DFT results

DFT-r2SCAN predicts that 8H-SiC (space group P63mc) (at 4 GPa) has a static dielectric constant of 9.8. In experiments on SiC (6H, P63mc) at ambient pressure, the static permittivity is 9.66.

DFT-PBEsol predicts that Nb5In3 (space group Cmmm) has a bulk modulus of 152 GPa.

HSE12s predicts that PbBaF6 (space group R-3) (+2.25% [1-100]/[0001] shear strain) has a calculated band gap of 5.76 eV.

DFT-PBEsol gives HfAg2Cs2Se3S (space group P1) (remark: without LO-TO splitting) a highest zone-center phonon frequency of 349 cm-1.

DFT (LDA) gives CuRuMo2 (space group Fm-3m) a formation energy of 0.43 eV/atom.

DFT-PBEsol gives ScAgCuZn (space group F-43m) a calculated band gap of 0.00 eV.

DFT-PBEsol gives ZnMgGe2As4 (space group I-4) (remark: without LO-TO splitting) a highest zone-center phonon frequency of 305 cm-1.

r2SCAN+rVV10 predicts that Mg2CdZnTe4 (space group I-42m) (remark: doubtful: it includes the strain energy of another functional's geometry) has a formation energy of -0.76 eV/atom.